First-principles data

| Formula | Space group | Functional | Result |
|---|---|---|---|
| Cu2Sn | #227 | r2SCAN | interband contribution to ε_2 at 0.5 eV 70; interband contribution to ε_2 at 0.75 eV 55; interband contribution to ε_2 at 1 eV 41; interband contribution to ε_2 at 1.25 eV 27; interband contribution to ε_2 at 1.5 eV 31; interband contribution to ε_2 at 2 eV 28 |
| Ca3Pd9AuB2 | P-3m1 | r2SCAN | interband contribution to ε_2 at 0.5 eV 29; interband contribution to ε_2 at 0.75 eV 30; interband contribution to ε_2 at 1 eV 24; interband contribution to ε_2 at 1.25 eV 23; interband contribution to ε_2 at 1.5 eV 29; interband contribution to ε_2 at 2 eV 22 |
| BaSrPtSi | R3m | r²SCAN+rVV10 | interband contribution to ε_2 at 0.5 eV 49; interband contribution to ε_2 at 0.75 eV 32; interband contribution to ε_2 at 1 eV 22; interband contribution to ε_2 at 1.25 eV 25; interband contribution to ε_2 at 1.5 eV 14; interband contribution to ε_2 at 2 eV 8.1 |
| Ca3In | #194 | r2SCAN | interband contribution to ε_2 at 0.5 eV 29; interband contribution to ε_2 at 0.75 eV 23; interband contribution to ε_2 at 1 eV 29; interband contribution to ε_2 at 1.25 eV 36; interband contribution to ε_2 at 1.5 eV 32; interband contribution to ε_2 at 2 eV 8.8 |
| Cu5AgZn2 | #38 | r2SCAN | interband contribution to ε_2 at 0.5 eV 16; interband contribution to ε_2 at 0.75 eV 8.8; interband contribution to ε_2 at 1 eV 16; interband contribution to ε_2 at 1.25 eV 33; interband contribution to ε_2 at 1.5 eV 14; interband contribution to ε_2 at 2 eV 6.1 |
| Mg4Cu2Zn | #166 | r2SCAN | interband contribution to ε_2 at 0.5 eV 73; interband contribution to ε_2 at 0.75 eV 52; interband contribution to ε_2 at 1 eV 44; interband contribution to ε_2 at 1.25 eV 29; interband contribution to ε_2 at 1.5 eV 21; interband contribution to ε_2 at 2 eV 26 |
| Ta6GaAl | R-3 | r2SCAN | interband contribution to ε_2 at 3 eV 17; interband contribution to ε_2 at 5 eV 10 |
| La2Mg3Zn2 | #12 | r2SCAN | interband contribution to ε_2 at 3 eV 7.8; interband contribution to ε_2 at 5 eV 4.6 |
| Y2AuS | #63 | r2SCAN | interband contribution to ε_2 at 0.5 eV 74; interband contribution to ε_2 at 0.75 eV 36; interband contribution to ε_2 at 1 eV 22; interband contribution to ε_2 at 1.25 eV 17; interband contribution to ε_2 at 1.5 eV 13; interband contribution to ε_2 at 2 eV 11 |
| SrNiAsH | P4/nmm | r2SCAN | interband contribution to ε_2 at 3 eV 3.8; interband contribution to ε_2 at 5 eV 5.1 |
| HgSn2Bi2 | #12 | r²SCAN+rVV10 | interband contribution to ε_2 at 0.5 eV 98; interband contribution to ε_2 at 0.75 eV 66; interband contribution to ε_2 at 1 eV 67; interband contribution to ε_2 at 1.25 eV 57; interband contribution to ε_2 at 1.5 eV 40; interband contribution to ε_2 at 2 eV 19 |
| YRhGe3 | #107 | r2SCAN | interband contribution to ε_2 at 0.5 eV 28; interband contribution to ε_2 at 0.75 eV 26; interband contribution to ε_2 at 1 eV 35; interband contribution to ε_2 at 1.25 eV 29; interband contribution to ε_2 at 1.5 eV 29; interband contribution to ε_2 at 2 eV 25 |
| BaZr2N3 | #71 | r2SCAN | interband contribution to ε_2 at 0.5 eV 3.2; interband contribution to ε_2 at 0.75 eV 3.1; interband contribution to ε_2 at 1 eV 5.8; interband contribution to ε_2 at 1.25 eV 7.0; interband contribution to ε_2 at 1.5 eV 7.8; interband contribution to ε_2 at 2 eV 4.0 |
| RhAuSn4 | Pbam | r2SCAN | interband contribution to ε_2 at 0.5 eV 68; interband contribution to ε_2 at 0.75 eV 58; interband contribution to ε_2 at 1 eV 53; interband contribution to ε_2 at 1.25 eV 44; interband contribution to ε_2 at 1.5 eV 37; interband contribution to ε_2 at 2 eV 30 |
| CaCuZnSn2 | #119 | r2SCAN | interband contribution to ε_2 at 0.5 eV 9.2; interband contribution to ε_2 at 0.75 eV 12; interband contribution to ε_2 at 1 eV 13; interband contribution to ε_2 at 1.25 eV 23; interband contribution to ε_2 at 1.5 eV 25; interband contribution to ε_2 at 2 eV 17 |
| Ti3MoZn2 | #65 | r2SCAN | interband contribution to ε_2 at 3 eV 19; interband contribution to ε_2 at 5 eV 7.8 |
| Y2TaPd9 | #123 | r2SCAN | interband contribution to ε_2 at 0.5 eV 3.7; interband contribution to ε_2 at 0.75 eV 4.6; interband contribution to ε_2 at 1 eV 10; interband contribution to ε_2 at 1.25 eV 13; interband contribution to ε_2 at 1.5 eV 21; interband contribution to ε_2 at 2 eV 38 |
| Cu2ZnSnTe3Se | #8 | r²SCAN+rVV10 | interband contribution to ε_2 at 3 eV 6.3; interband contribution to ε_2 at 5 eV 9.2 |
| Sr3Ag2Sn4 | C2/m | r2SCAN | interband contribution to ε_2 at 3 eV 11; interband contribution to ε_2 at 5 eV 5.4 |
| Zr2Zn2Sn | #65 | r2SCAN | interband contribution to ε_2 at 3 eV 16; interband contribution to ε_2 at 5 eV 10 |
| HfTeS | #156 | r²SCAN+rVV10 | interband contribution to ε_2 at 0.5 eV 0.00; interband contribution to ε_2 at 0.75 eV 0.52; interband contribution to ε_2 at 1 eV 7.1; interband contribution to ε_2 at 1.25 eV 7.7; interband contribution to ε_2 at 1.5 eV 14; interband contribution to ε_2 at 2 eV 13 |
| CaHfBi2 | #160 | r²SCAN+rVV10 | interband contribution to ε_2 at 0.5 eV 10; interband contribution to ε_2 at 0.75 eV 11; interband contribution to ε_2 at 1 eV 24; interband contribution to ε_2 at 1.25 eV 21; interband contribution to ε_2 at 1.5 eV 16; interband contribution to ε_2 at 2 eV 9.0 |
| CeIrSi3 | #107 | r2SCAN | interband contribution to ε_2 at 0.5 eV 49; interband contribution to ε_2 at 0.75 eV 43; interband contribution to ε_2 at 1 eV 28; interband contribution to ε_2 at 1.25 eV 26; interband contribution to ε_2 at 1.5 eV 29; interband contribution to ε_2 at 2 eV 26 |
| LiScPd2 | P4/mmm | r2SCAN | interband contribution to ε_2 at 3 eV 7.5; interband contribution to ε_2 at 5 eV 10 |
| Sr2PdZnAl6 | #148 | r2SCAN | interband contribution to ε_2 at 3 eV 16; interband contribution to ε_2 at 5 eV 4.0 |
| ScRhPtCu | #47 | r2SCAN | interband contribution to ε_2 at 0.5 eV 46; interband contribution to ε_2 at 0.75 eV 22; interband contribution to ε_2 at 1 eV 23; interband contribution to ε_2 at 1.25 eV 20; interband contribution to ε_2 at 1.5 eV 19; interband contribution to ε_2 at 2 eV 29 |
| Sr3Zn4Al2 | #12 | r2SCAN | interband contribution to ε_2 at 3 eV 6.8; interband contribution to ε_2 at 5 eV 4.0 |
| PdVS2 | #160 | r2SCAN | interband contribution to ε_2 at 3 eV 20; interband contribution to ε_2 at 5 eV 6.2 |
| ordered HfGa0.5Al2.5 | #55 | r2SCAN | interband contribution to ε_2 at 3 eV 16; interband contribution to ε_2 at 5 eV 12 |
| MoRh2Pt6 | P42/mnm | r2SCAN | interband contribution to ε_2 at 3 eV 17; interband contribution to ε_2 at 5 eV 5.8 |
| EuCdSn | P63mc | r2SCAN | interband contribution to ε_2 at 3 eV 14; interband contribution to ε_2 at 5 eV 5.6 |
| CuZr4S8 | F-43m | r2SCAN | interband contribution to ε_2 at 3 eV 6.7; interband contribution to ε_2 at 5 eV 7.3 |